low-density amorphous InGaZnO$_4$ (4.75 g/cm³), O atom (bonded to 1 In, 1 Ga and 1 Zn; 2.50 Å from the defect) at an O vacancy (charge 0; the missing O was bonded to 1 In and 2 Ga; nearest metals In at 1.6 Å, Ga at 1.6 Å, Ga at 2.5 Å, Ga at 3.3 Å and Ga at 3.6 Å) | r2SCAN (remark: not checked against measurements; a learned potential made the glass; includes a lasting rearrangement of the glass; with the core hole its sign may differ) | initial-state O 1s core-level binding energy shift relative to the O average in the defect-free film: -0.41 eV | initial-state chemical shift of the O 1s XPS binding energy from the same atom's defect-free value: -0.17 eV